DFT results

EAM (force field) run on Ti₂CoCu [P4/mmm, tetragonal] finished: lowest q = 0 optical phonon frequency ν_opt (minus sign if imaginary) = 170.3 cm⁻¹
r2SCAN+D3(BJ) run on Zr₂TiSSe₅ [Cm, monoclinic], under 2 GPa pressure finished: a = 13.39 angstrom, cell parameter along the b axis = 3.656 angstrom, cell parameter along the c axis = 8.616 angstrom, crystal density = 5.350 g/cm³, mean distance to the closest neighbouring atom = 2.564 angstrom, smallest first-neighbour distance of selenium = 2.563 angstrom
PET-OMat-S+D3(BJ) (machine-learned potential) run on InGa₂AlTe₄ [P3m1, trigonal] (remark: without LO-TO splitting) finished: highest optical phonon frequency at Γ = 376 cm⁻¹
PET-OMat-S (machine-learned potential) run on Ge₅C₃ [P-43m, cubic] (remark: without LO-TO splitting) finished: highest optical phonon frequency at Γ = 596 cm⁻¹